DFT results

3C-carborundum (F-43m, cubic), Fe incorporated on the Si sublattice (FeSi), 3C polytype, charge +1, spin 1/2, about D2d symmetry, nucleus: C with 4 Si at 1.89 Å, 4.74 Å from the atom with the most spin, mean of 8 alike / r²SCAN on HSE06 geometries (remark: the ground state is unsure; may be spin-contaminated; in a test radical the isotropic part was over 25% off the all-electron value) / isotropic ¹³C hyperfine coupling a: -1.35 MHz / axial ¹³C hyperfine coupling b (A∥ = a + 2b): -0.54 MHz